## RuPSe [P21/c], electrons
HSE06+SOC results
peak τ-scaled power factor σS²/τ at 300 K: 7.2 ×10¹⁰ W/(m K² s)
peak τ-scaled power factor σS²/τ at 600 K: 20 ×10¹⁰ W/(m K² s)
peak τ-scaled power factor σS²/τ at 900 K: 39 ×10¹⁰ W/(m K² s)

## AlScSe₃ [Ama2, #40], free holes
r²SCAN+SOC results
peak τ-scaled power factor σS²/τ at 300 K: 5.1 ×10¹⁰ W/(m K² s)
peak τ-scaled power factor σS²/τ at 600 K: 10 ×10¹⁰ W/(m K² s)
peak τ-scaled power factor σS²/τ at 900 K: 16 ×10¹⁰ W/(m K² s)

## Sr2Si5N8 [Pmn21], electrons
r²SCAN+SOC results
peak τ-scaled power factor σS²/τ at 300 K: 14 ×10¹⁰ W/(m K² s)
peak τ-scaled power factor σS²/τ at 600 K: 31 ×10¹⁰ W/(m K² s)
peak τ-scaled power factor σS²/τ at 900 K: 40 ×10¹⁰ W/(m K² s)

## orthorhombic BeSiN₂, free holes
HSE06+SOC results
peak τ-scaled power factor σS²/τ at 300 K: 17 ×10¹⁰ W/(m K² s)
peak τ-scaled power factor σS²/τ at 600 K: 45 ×10¹⁰ W/(m K² s)
peak τ-scaled power factor σS²/τ at 900 K: 68 ×10¹⁰ W/(m K² s)